[LAK] aluminium sulphide (C2/m): calculated smallest valence-to-conduction band gap at the same k-point = 2.618 eV; vs experiment: Al2S3 (α, P61): band gap = 4.1 eV (300 K)
[GGA-PBEsol] GaAlSb2 (R3m): calculated smallest valence-to-conduction band gap at the same k-point = 0.278 eV